Calculated properties

crystal  symmetry  method  result
Ni2IrInB  P4/mmm, tetragonal  DFT (r2SCAN)  unscreened Drude plasma frequency ħω_p 4.06 eV; minimum unscreened plasma energy over polarizations 3.86 eV; lowest plasmon excitation energy 15.28 eV; −Re(ε)/Im(ε) at a wavelength of 633 nm 0.10; percentage of solar radiation absorbed by an opaque slab 47 %; visible light transmittance of a 10 nm film 30 %
Fe3RhSb8  P2/m, monoclinic  DFT (r2SCAN)  Fe–Sb nearest-neighbor distance 2.58 Å; Rh–Sb nearest-neighbor distance 2.64 Å